Computed values

Within r²SCAN-D4//ωB97X-D3(BJ), H⁻ formation from gaseous CF3CH2CHF2 by electron-induced ion-pair dissociation, leaving a rearranged CHF2CHCF3⁺ fragment (parent molecule: 1,1,1,3,3-pentafluoropropane) (remark: not checked against measurements) is found to have a thermochemical reaction threshold ΔE(0 K) of 12.66 eV. Within r²SCAN, an O atom (bonded to 3 In; 3.12 Å from the defect) at interstitial H (charge -1; as H on metal; nearest metals Zn at 1.7 Å, Zn at 1.8 Å, In at 2.1 Å, In at 3.1 Å and In at 3.3 Å) in amorphous indium gallium zinc oxide with an atomic ratio of In:Ga:Zn = 2:1:1 (remark: such values missed their lab check; a learned potential made the glass; usually not the lowest form at this charge) is found to have a NQCC C_Q for ¹⁷O of 3.51 MHz and a ηQ of 0.17.